Computed values

| compound | space group | system | method | remark | result |
|---|---|---|---|---|---|
| SiMe2(NMe2)2 adsorbed on bare Ru(0001) | - | coverage 0.99 per nm², intact | r²SCAN+rVV10 | - | q_ads (Bader, net) 0.05 e; Φ(with adsorbate) − Φ(without adsorbate) -2.09 eV |
| CoSi2 | Fm-3m | free-standing 1.23 nm thick (111) film, 12 atomic layers, both faces Si-terminated and cut 0.77 Å above the next Co layer, with 8.2 O atoms/nm² adsorbed in an ordered layer on the top face, 300 K, current along [10-1], by projection on atomic spheres | r²SCAN | - | fraction of the ballistic conductance carried by the adsorbed O atoms 3.9 %; G_layer/G_total (ballistic, layer 1 from the top, Si) 2.7 %; G_layer/G_total (ballistic, layer 2 from the top, Co) 19.9 %; G_layer/G_total (ballistic, layer 3 from the top, Si) 2.8 %; G_layer/G_total (ballistic, layer 4 from the top, Si) 1.7 %; G_layer/G_total (ballistic, layer 5 from the top, Co) 16.3 % |
| gaseous ZrOF2 | - | name: difluorooxozirconium | ωB97X-D3(BJ) | - | Hirshfeld partial charge on zirconium 1.10 e; Hirshfeld partial charge on oxygen -0.48 e; Hirshfeld (stockholder) charge of each F atom -0.31 e |
| half-monolayer (2×1) phase of O in triply coordinated sites on Mo(110) | - | N atom (in C3H3N2; bonded to H and 2 C) of reacted imidazole (split into C3H3N2 (on Mo) and H (on Mo)), coverage 0.89 per nm² | PBEsol ΔSCF on r²SCAN+rVV10 geometries | its lab check passed, but had no case like this; other products may be lower | nitrogen 1s electron binding energy below the Fermi level after calibration against a single experimental peak 400.19 eV |